DFT results

antipolar orthorhombic (Pbca) Hf0.5Zr0.5O2 co-doped with 6.25 cat.% La and 6.25 cat.% Ta (Hf14Zr14La2Ta2O64 SQS supercell, one configuration, matched to the polar phase's (001) plane at +2% biaxial strain, own lowest-energy orientation) was studied in r²SCAN+rVV10, where its effective coordination of La atoms equals 6.9, its average bond length of La equals 2.391 Å, its effective coordination of Hf atoms equals 6.7, its average bond length of Hf equals 2.150 Å, its effective coordination of Zr atoms equals 6.7 and its average bond length of Zr equals 2.164 Å.